C9H11N3S2 in P-1; r²SCAN+rVV10 shifted to the HSE06 gap; refractive index at 589 nm for light polarized at 15° to b 1.61; refractive index at 589 nm in a direction 23° from the a axis 1.99; n (λ = 589 nm, E nearly ⊥ ab) 2.48
CsIn2WF8 in P-1; r²SCAN+U shifted to the HSE06 gap; n at 589 nm along the indicatrix axis 4° from the crystallographic c axis 0.74; refractive index at 589 nm for light polarized at 22° to b 1.75; refractive index at 589 nm in a direction 26° from the a axis 1.76